Calculated properties

alpha-quartz SiO2 in #154, complex formed by Ge incorporated on the Si sublattice and B incorporated on the Si sublattice, charge +1, spin 1, about C1 symmetry, nucleus: O with 1 B at 1.46 Å and 1 Si at 1.69 Å, with the most spin; DD-PBE0 on HSE06 geometries (remark: HSE06, which gave the structure, may spread the hole too far); ¹⁷O isotropic hyperfine coupling constant: -29.7 MHz; axial component of the ¹⁷O hyperfine tensor, (A∥ − A_iso)/2: -54.7 MHz; ¹⁷O quadrupole coupling constant: 11.2 MHz; spin density integrated over the atom's Voronoi cell: 0.678 electrons
monoclinic HfO2 in P21/c, C on O's site next to a vacancy of O, charge +1, spin 1/2, on the O site with 4 Hf at a mean 2.20 Å and the O site with 3 Hf at a mean 2.08 Å, about C1 symmetry, nucleus: O with 3 Hf at 2.05 to 2.12 Å, 4.4 Å from the atom with the most spin; PBEsol on HSE06 geometries (remark: this charge is never the stable one); ¹⁷O isotropic hyperfine coupling constant: -9.63 MHz; axial component of the ¹⁷O hyperfine tensor, (A∥ − A_iso)/2: -3.33 MHz; ¹⁷O quadrupole coupling constant: -0.96 MHz; spin density integrated over the atom's Voronoi cell: 0.021 electrons
sapphire (Al2O3), complex formed by a H interstitial and a vacancy on the Al sublattice, charge -1, spin 1/2, about C1 symmetry, nucleus: O with 4 Al at 1.86 to 2.08 Å, 2.29 Å from the atom with the most spin; HSE; ¹⁷O isotropic hyperfine coupling constant: -34.4 MHz; axial component of the ¹⁷O hyperfine tensor, (A∥ − A_iso)/2: -25.1 MHz; ¹⁷O quadrupole coupling constant: 3.48 MHz; electric field gradient asymmetry parameter: 0.74; spin density integrated over the atom's Voronoi cell: 0.145 electrons; s-projected spin magnetization within the atom's PAW sphere: 0.005 electrons